Computed values

Calculations on NaP3 [R-3m] with HSE06@PBE yield a calculated lowest direct bandgap of 1.265 eV. With hybrid DFT (HSE06), we obtain for half-Heusler LiAlSn [F-43m] a calculated lowest direct bandgap of 1.796 eV. Calculations on AlB<sub>4</sub>N<sub>5</sub> [I-4m2] (-2.25% biaxial strain in the (001) plane) with hybrid DFT (HSE06) yield a calculated lowest direct bandgap of 5.404 eV. Calculations on ordered Mg<sub>0.5</sub>Cd<sub>0.5</sub>O [I-42d] with DD-RSH-CAM yield a calculated lowest direct bandgap of 4.016 eV.